DFT results

Q: What does r²SCAN molecular dynamics give for one impact of a neutral 15 eV Ar atom on Br-passivated 2×1 Si(100) surface with each dimer atom capped by a single Br (incident along the normal, on a line that passes 0.93 Å from Br 2.1 Å above the top and 0.70 Å from Si at the top, slab at 0 K, depths below the host's highest atom, negative above it) (remark: one trajectory, not a mean)?
A: The gain in potential energy (at 51 fs) is 1.63 eV, the gain in potential energy (at 63.3 fs) is 1.97 eV, the gain in potential energy (at 76 fs) is 3.49 eV, the gain in potential energy (at 90.4 fs) is 5.59 eV, the gain in potential energy (at 123.4 fs) is 5.40 eV and the gain in potential energy (at 138.4 fs) is 6.61 eV.